When Si2Cl6 adsorbed on a full inhibitor layer of aniline (bound by aniline → C6H6N* + ½ H2; 2.7 per nm²), less one molecule per cell, on clean W(110) (simulation cell cross-section 1.48 nm²) is calculated with r2SCAN+rVV10, the closest approach of the molecule's Cl to any surface W atom is 3.16 Å, the z(Si, precursor) − z(top heavy atom, undisturbed layer) is 2.0 Å and the net molecular charge in the adsorbed state (Bader partitioning) is -0.13 e.